HSE06 + spin-orbit coupling predicts that GaSb/InAs0.9375Sb0.0625 on GaSb(110) has a conduction-band edge of the second layer above that of the first layer of -0.909 eV, a valence-band edge of the first layer above that of the second layer of 0.525 eV, a calculated band gap of the first layer of 0.593 eV and a calculated band gap of the second layer of 0.209 eV. r²SCAN with HSE06 band edges gives 3C-SiC(001) with a NbNi₃ overlayer (remark: this method failed its lab check) an n-SBH of 0.90 eV and a p-SBH of 1.32 eV. r²SCAN with HSE06 band edges predicts that Ge(110) with a Nb₃Ga₂ overlayer (remark: this method failed its lab check) has an n-SBH of 0.40 eV and a p-SBH of 0.26 eV. r²SCAN with HSE06's opening gives an a-SiO₂/largely crystalline HfO₂ stack with a dipole layer of 50% Ba/50% Ga oxide (remark: a learned potential made the glass) a calculated energy gap of the slab of 4.726 eV.